DFT results

compound & system & functional & remark & Ta 4f7/2 binding energy (referenced to the Fermi level, calibrated to one measured line) [eV] & ΔEB(Ta 4f7/2) relative to the substrate line [eV] & ΔBE_initial(Ta 4f7/2) vs. substrate peak [eV] & final-state contribution to the Ta 4f7/2 core-level shift relative to the substrate peak [eV] \\
\hline
clean Ta(110) surface & surface Ta atom (bonded to 10 Ta, and to 2 Cl and Si of the adsorbate; 0.2 Å above the adsorbate-free surface's top heavy atom; one of 3 alike) beside reacted Si2Cl6 (split into ClSi (on Ta), 5 × Cl (on Ta) and Si (on Ta)), θ = 0.81 nm⁻² & r2SCAN ΔSCF on r2SCAN+rVV10 geometries & its lab check passed, but had no case like this; other products may be lower & 22.42 & 0.85 & 0.92 & -0.07 \\